First-principles data

When AgAuSn8 in C222 is calculated with MS2, the computed band gap is 0.00 eV.
We ran GLLB-SC on pyrochlore indium disilicate (+2% (001) biaxial strain) and found that its computed band gap is 3.83 eV.
We ran HSE06 hybrid DFT on GaB2As3 in P63mc (cell parameters taken from AlB2As3) and found that its computed band gap is 0.55 eV.
We ran HSE06 hybrid DFT on body-centered cubic tantalum metal (-0.5% (111) biaxial strain) and found that its computed band gap is 0.00 eV. When unstrained Ta (Im-3m) is measured, the band gap is 0 eV (a metal, no gap).